First-principles data

| crystal | case | theory | remark | result |
|---|---|---|---|---|
| H interstitial near the amorphous SiO2/monolayer MoS2 interface | 0.4 Å into monolayer MoS2 from interface 1, bonded to 1 O in charge state +1 and to 1 S in charge state -1 | TASK | one site in one model; a metastable level in HSE06; the same calculation in HSE06 missed its lab check | thermodynamic charge transition level ε(0/-1) relative to the valence band maximum of monolayer MoS2 1.66 eV |
| O vacancy near the interface between amorphous Al2O3 and monolayer MoS2, Al2O3 on top | d = 6.3 Å from interface 2 into a-Al2O3, local coordination 3 × Al | r2SCAN+rVV10 | one site in one model; one charge is only metastable; includes a wider rearrangement of the stack; not converged with the cell's size; an unsure charge correction; the same calculation in HSE06 missed its lab check | thermodynamic charge transition level ε(+1/0) relative to the valence band maximum of monolayer MoS2 1.74 eV |
| S_O near the a-HfO2/monolayer MoS2 interface | d = 1.4 Å from interface 2 into a-HfO2, local coordination 3 × Hf | TASK | one site in one model; a metastable level in HSE06; a nearby site is lower; a lower state of another sort isn't counted; includes a wider rearrangement of the stack; its depth differs with its charge; the same calculation in HSE06 missed its lab check | thermodynamic charge transition level ε(+4/+3) relative to the valence band maximum of monolayer MoS2 1.22 eV |